Simulation summary

compound  system  theory  remark  result
a-InGaZnO<sub>4</sub> (low density, 4.75 g/cc)  O atom (bonded to 1 Ga and 2 Zn; to 1 In, 1 Ga and 2 Zn without the defect; 3.21 Å from the defect) at interstitial H (charge -1; as a hydroxyl; nearest metals Zn at 2.6 Å, In at 2.8 Å, In at 2.8 Å, Zn at 2.9 Å and Zn at 3.1 Å)  r²SCAN  such values missed their lab check; a learned potential made the glass; it may ionize in a larger cell; metals trap two of the electrons, and in HSE06 such forms are almost never as stable as charge +1  ¹⁷O C_Q 4.87 MHz; EFG asymmetry parameter η 0.35
amorphous mixed oxide of indium, gallium and zinc in the atomic proportions 2:2:1  O atom (bonded to 2 In and 1 Ga; 2.55 Å from the defect) at interstitial H (charge -1; as H on metal; nearest metals Ga at 1.8 Å, In at 1.9 Å, Ga at 2.8 Å, In at 3.1 Å and In at 3.3 Å)  HSE06 on r2SCAN geometries  such values missed their lab check; a learned potential made the glass; usually not the lowest form at this charge  ¹⁷O C_Q 5.50 MHz